First-principles data

- IrBiTe in P213, (001) surface, 6.5 Å film: r²SCAN+SOC EA 4.31 eV
- Ga3AlPAs3 in Pmm2, Cd substituting for Ga (next to 3 As and 1 P), 1 in 12: DFT-r2SCAN lattice parameter a 3.984 Å, length of lattice vector b 7.985 Å, unit cell dimension c 5.637 Å, ⟨d_NN⟩ (dopant site, 4-fold coordination) 2.571 Å, change in average atomic volume 1.225 %